formula  system  theory  remark  result
an O vacancy with added 2 H near the interface of orthorhombic Hf0.5Zr0.5O2(100) on amorphous SiO2  0.3 Å into the orthorhombic Hf0.5Zr0.5O2 from interface 1  HISS  one site in one model; its depth differs with its charge; the same calculation in HSE06 missed its lab check  trap energy above the o-Hf0.5Zr0.5O2 valence band maximum, +2/0 transition 4.50 eV
interstitial H near the interface of orthorhombic Hf0.5Zr0.5O2(100) on amorphous Al2O3  6.5 Å into the orthorhombic Hf0.5Zr0.5O2 from interface 1, bonded to 1 O at charge +1, bonded to 1 Hf + 1 Zr at charge -1  r²SCAN  one site in one model; one charge is only metastable; the H stays a proton, with its electrons on the stack's own atoms; its depth differs with its charge; the same calculation in HSE06 missed its lab check  trap energy above the o-Hf0.5Zr0.5O2 valence band maximum, +1/0 transition 4.47 eV